Calculations on gaseous Sn(iPr) (name: isopropyltin) with ωB97M-V//ωB97X-D3(BJ) yield a Sn 5p weight in the excess-electron MO of the relaxed anion of 98 % and a root-mean-square radius of the excess electron's orbital at the optimized anion geometry of 2.2 angstrom.
With DFT-r2SCAN, we obtain for an N dangling bond (backed by two Al and one Ga) with added H near the interface of SiO2 on the polar faces of Al0.25Ga0.75N (1.0 Å into the Al0.25Ga0.75N from interface 2, the N face, (000-1), of Al0.25Ga0.75N against SiO2) (remark: one site in one model; a lower structure may be missing; not checked against measurements) an energy released on binding a free H atom, with the defect in charge state 0 both before and after of 4.76 eV, an Eb vs. free H atom (EF = EV of Al0.25Ga0.75N, positive when bound) of 4.76 eV, an energy cost of removing the bound H as a free atom with EF at mid-gap of Al0.25Ga0.75N of 4.59 eV and an Eb vs. free H atom (EF = Ec of Al0.25Ga0.75N, > 0 if bound) of 3.14 eV.
With transition-state theory with Eckart tunneling on ωB97M-V//ωB97X-D3(BJ), we obtain for the metathesis reaction Nb(CH3O)5 + Si2H6 → NbH(CH3O)4 + CH3OSiH2SiH3 in the gas phase (remark: not checked against measurements) a decadic logarithm of the reaction rate constant in cm³ per molecule per second at 100 °C in the high-pressure limit of -19.9, a decadic logarithm of the reaction rate constant in cm³ per molecule per second at 200 °C in the high-pressure limit of -19.0, a decadic logarithm of the reaction rate constant in cm³ per molecule per second at 300 °C in the high-pressure limit of -18.4 and a decadic logarithm of the reaction rate constant in cm³ per molecule per second at 400 °C in the high-pressure limit of -18.0.
Calculations on Al(Me-amd)(C2H5)2 adsorbed on Al-terminated θ-CuAl2(001) (Me-amd: N,N'-dimethylacetamidinate) with detailed balance with unit sticking on optB88-vdW//rev-vdW-DF2 (remark: the same calculation in rev-vdW-DF2 missed its lab check on binding energies) yield a log10 of the desorption rate constant in s⁻¹ at 200 °C of 1.7, a log10 of the desorption rate constant in s⁻¹ at 300 °C of 5.2 and a log10 of the desorption rate constant in s⁻¹ at 400 °C of 7.7.
Calculations on the gas-phase dissociation Ge(CH2Ph)Cl3⁻ → Ge(CH2Ph)Cl2⁻ + Cl with ωB97M-V//ωB97X-D3(BJ) (remark: not checked against measurements) yield a dissociation energy at 0 K of 2.26 eV.
Calculations on a C atom (in C3H9Si; bonded to 3 H and Si; C-Si 1.87 Å) of reacted SiMe3Cl (split into C3H9Si (on O) and Cl (on Hf)) on fluorinated m-HfO2(001) with 7.6 bridging F/nm² (adsorbate coverage of 0.95 per nm²) with r²SCAN ΔSCF on r²SCAN+rVV10 geometries (remark: not checked against measurements; one of several forms of this termination; the surface is metastable, as it has a lower form; other products may be lower) yield a C 1s binding energy shift relative to C bonded to 3 H and one Si in gas-phase SiMe3Cl of -0.50 eV, an initial-state part of the C 1s shift (relative to C bonded to 3 H and Si in gaseous SiMe3Cl) of 0.75 eV and a final-state (screening) part of the C 1s shift (relative to C bonded to 3 H and Si in gaseous SiMe3Cl) of -1.25 eV.
With DFT-r2SCAN, we obtain for C_i in hexagonal TaN (No. 187) (another low site, C takes a site of N and pushes that atom out, C next to 1 N, host N displaced off the lattice sites, 0.61 Å from the nearest ideal N site) a QTAIM atomic charge q(C) of -0.36 e and a volume of the C atom's Bader basin of 7.3 Å3.
Calculations on interstitial Co in wurtzite AlN (P63mc) with DFT-HSE06 (remark: a lower state may be missing; this method missed its lab check) yield a lowest thermodynamically stable charge state of -1 e.
Calculations on the reaction O-SiH(NMe2)2* + H2O → O-SiH(NMe2)(OH)* + HNMe2 (co-reactant's ligand exchange; following O-H* + SiH(NMe2)3 → O-SiH(NMe2)2* + HNMe2; the grafted Si is bonded to one O of the surface) on non-crystalline SiO2 with 4.1 surface OH per nm² (lateral cell area of 1.45 nm²) with transition-state theory on ωB97M-V//r²SCAN+rVV10 (remark: r2SCAN+rVV10 missed its lab check on barriers; a higher saddle may lie on the way; one patch of a glass that a learned potential made) yield a log10 k (s⁻¹) for barrier crossing from the adsorbed state, 300 °C of 9.6 and a log10 k (s⁻¹) for barrier crossing from the adsorbed state, 400 °C of 10.1.
Calculations on an extra Cu atom in amorphous SiO2 (Fermi level at mid-gap) with DFT-r2SCAN (remark: not checked against measurements; a learned potential made the glass) yield a q of the most stable charge state of 1 e.
Calculations on an O atom (bonded to 2 Ga and 2 Zn; to 1 Ga and 3 Zn without the defect; 3.84 Å from the defect) at interstitial H (charge +1; as a hydroxyl; nearest metals Zn at 2.3 Å, Ga at 2.5 Å, In at 2.7 Å, Zn at 2.8 Å and Ga at 3.0 Å) in amorphous 1:2:1 indium-gallium-zinc oxide with DFT-r2SCAN (remark: such values missed their lab check; a learned potential made the glass; includes a lasting rearrangement of the glass; the sign means little, as η is near 1) yield a C_Q (e²qQ/h) of ¹⁷O of 2.31 MHz and an asymmetry ηQ of the quadrupole coupling tensor of 0.96.
Calculations on the gas-phase reaction Ti(NMe2)3(NC4H8) → Ti(NMe2)3 + NC4H8 (NC4H8: pyrrolidino) with a collision-limit estimate on ωB97M-V//PBE0-D3(BJ) (remark: not checked against measurements; unsure, as CCSD(T) disagrees) yield an upper-bound log10 k(p→∞) at 200 °C, with k in s⁻¹ of -15.2, an upper-bound log10 k(p→∞) at 300 °C, with k in s⁻¹ of -9.1 and an upper-bound log10 k(p→∞) at 400 °C, with k in s⁻¹ of -4.8.
Calculations on wurtzite-type AlN with lutetium substituted on 8.33% of the cation sites ((0001) epitaxial film, +1% biaxial strain, alloy modeled by one Al44Lu4N48 SQS) with DFT-r2SCAN (remark: the same calculation in r2SCAN+rVV10 missed its lab check) yield an ε∞,⊥ of 4.42 and a high-frequency dielectric constant parallel to the c axis of 4.60.
Calculations on an O atom (neighbours Ga at 1.82 Å (which has 5 O), Ga at 1.88 Å (5 O), Zn at 1.92 Å (4 O); 3.46 Å from the defect) at interstitial H (charge -1; as H on metal; nearest metals In at 1.9 Å, In at 2.3 Å, Ga at 3.2 Å, In at 3.2 Å and In at 3.3 Å) in InGaZnO4 (amorphous, low density, 5.53 g/cm³) with LAK on r²SCAN geometries (remark: such values missed their lab check; a learned potential made the glass; usually not the lowest form at this charge) yield a C_Q (e²qQ/h) of ¹⁷O of 4.67 MHz and an asymmetry ηQ of the quadrupole coupling tensor of 0.38.
Calculations on O substitutional at the Se site of freestanding single-layer 1T-PtSe2 with rev-vdW-DF2 yield a most stable charge state for EF at midgap of 0.00 e.
With RPBE//rev-vdW-DF2, we obtain for the surface reaction CH3C(CH)CH2_ads → CH3C(CH)CH_ads + H_ads on IrAl(110), Al/Ir termination (remark: not checked against measurements) a reaction energy with each species adsorbed separately of -0.35 eV.